crystal, symmetry, case, theory, remark, result
adsorbate-free CoSi2(111) cut to expose an intact Si-Co-Si sandwich layer, -, "intact adsorbed TiBr4, surface concentration Γ = 0.91 nm⁻²", r2SCAN on r2SCAN+rVV10 geometries, "partly dissociated, with a bond stretched by over 18%; at best metastable, as a reacted form is lower", Φ_(surface+adsorbate) 5.10 eV
CHCCHCCO* dissociation into CHCCHC* and CO* on Rh(100), -, -, harmonic transition-state theory on RPBE//rev-vdW-DF2, -, log10 of the forward rate constant in s⁻¹ at 200 °C 7.7; log10 of the forward rate constant in s⁻¹ at 300 °C 8.6; log10 of the forward rate constant in s⁻¹ at 400 °C 9.3; log10 of the backward rate constant in site⁻¹ s⁻¹ at 300 °C and unit coverages 0.5; reactive sticking coefficient at 300 °C (log10) 0.0
P42/mnm phase of SnO2 in which iodine substitutes for 1.04% of the oxygen atoms (5.7×10²⁰ dopants per cm³), -, "neutral dopant superlattice, lattice fixed at the undoped r2SCAN value, Cs site, without SOC", r²SCAN, "not checked against measurements; another form is close in energy, and other methods may prefer it", "folding-corrected band slope dE/dk at the Fermi surface relative to the undoped band's 0.98; spectral weight retained by the unfolded band at EF 96 %; relative I weight in the band's Fermi-surface states 1.2 %; band weight on replaced host atom (undoped, at FS) 0.5 %"
theta-Al2O3, -, "Ga substitutional on Al paired with a N substitutional on O (Ga_Al–N_O), charge 0, spin 1/2, on the Al site with 4 O at a mean 1.77 Å and the O site with 3 Al at a mean 1.79 Å, about C1 symmetry, nucleus: O with 3 Al at 1.76 to 1.88 Å, 2.9 Å from the atom with the most spin", HSE06, -, p-orbital spin population in the atom's PAW sphere 0.017 electrons
unmodified copper (100), -, "ordered monolayer of the alkyne C8H6 (R-C≡CH → RCC* + ½ H2, R = phenyl), 3.94 molecules/nm², 2 per cell", optB88-vdW on rev-vdW-DF2 geometries, not checked against measurements; noisy by about 0.05 eV, WF of the uncoated surface 4.86 eV
the aqueous equilibrium [Hf(OH)2(H2O)6]²⁺ + C9H7NO ⇌ [Hf(C9H6NO)(OH)(H2O)5]²⁺ + 2 H2O, -, "ligand, in any protonation state: 8-hydroxyquinolinate", r2SCAN-D4/SMD//B3LYP-D4 with 12 explicit outer waters, "not checked against measurements, and ωB97M-V/SMD's mean absolute error on binding constants is 2.5 log units", log_10 K (25 °C) 9.7
amorphous In-Ga-Zn-O (In:Ga:Zn = 2:1:1), -, nearest metal to an H on metal at an O vacancy holding one H (charge -1; with two electrons trapped on metals), HSE06 on r2SCAN geometries, "such values missed their lab check, which had only other elements; a learned potential made the glass; most sites may ionize in a larger cell; some sites include a lasting rearrangement of the glass; most sites are probably less stable than at charge +1", average absolute ¹¹⁵In quadrupole coupling constant C_Q over 10 sites occupied by In 303 MHz; lower end of the range of ¹¹⁵In C_Q magnitudes at 10 indium sites 165 MHz; highest absolute value of C_Q(¹¹⁵In) across 10 sites occupied by indium 439 MHz; SD (1σ) of abs(C_Q) for ¹¹⁵In over 10 In sites 107 MHz; ¹¹⁵In quadrupole coupling constant magnitude C_Q averaged over the 6 sites where the ¹¹⁵In bonds to 4 O and 1 H 328 MHz; ¹¹⁵In quadrupole coupling constant magnitude C_Q averaged over the 4 sites where the ¹¹⁵In bonds to 5 O and 1 H 266 MHz
ZrSiO4, I4_1/amd, "Si vacancy (V_Si), 0 charge state, S = 1, near-C1 symmetry", HSE06, "a lower, rearranged state exists; the state is in doubt", spin population summed over all O atoms 1.99 electrons; spin population summed over all Si atoms 0.00 electrons; spin population summed over all Zr atoms 0.01 electrons